{"compound": "Be2ZrF8", "space_group": "P-42m", "method": "r2SCAN meta-GGA", "magnetization M [μ_B/atom]": 0.00}
{"compound": "CaLaNiN", "space_group": "Cmcm, no. 63", "method": "r2SCAN meta-GGA", "formation energy from the elements [eV per atom]": -0.76}